At the MACE-MPA-0 (machine-learned potential) level, a neutral Ge vacancy (site 1 of 3) in La2Pt3InGe4 [P-4m2] (30-atom cell, from the pure elements) shows a formation enthalpy of 1.6 eV.
At the DFT (r2SCAN) level, As substituting for Se in Cd3SeTe2 [Cc] (1 in 6) shows an a-axis lattice constant of 7.875 angstrom, a cell parameter along the b axis of 13.54 angstrom, a lattice parameter c of 7.877 angstrom, an average distance from the dopant site to its 4 nearest neighbors of 2.593 angstrom and a lattice volume change on a per-atom basis of -0.215 %.
According to r2SCAN+SOC, the (10-11) surface of Pt2Ag3 [R-3m] (4.8 Å film) (remark: doubtful: it includes the strain energy of another functional's geometry) has a surface energy per unit area of 1.5 J/m2.
At the DFT (PBEsol) level, Zn_{Ni} in cubic perovskite strontium nickelate (substitution level 1/8) (remark: doubtful) shows a substitution energy of -0.3 eV.